Calculated properties

HSE06 run on Sn4AsTe2S (P2/m) finished: electronic density of states near the Fermi level (within about 0.4 eV) = 0.329 states/eV per atom
AM05 run on Fr2AgF6 (Fm-3m), neutral Fr vacancy, 36-atom cell, from the pure elements (remark: doubtful: it includes the strain energy of another functional's geometry) finished: formation enthalpy = 5.14 eV